Calculated properties

| Compound | Theory | Remark | Crossing barrier from the upper face to the lower face, with the landed adatom as initial state [eV] | Bottom-to-top penetration barrier (Eb) from the as-landed adsorbed state [eV] |
|---|---|---|---|---|
| one Zr atom on free-standing monolayer 1H-MoTe2 with O in place of one Te of the upper face | HSE06+rVV10 on r2SCAN+rVV10 geometries | not checked against measurements; a trap on the path costs more to leave; from below, a trap on the path costs more to leave; assumes that the spin changes freely | 2.47 | 0.40 |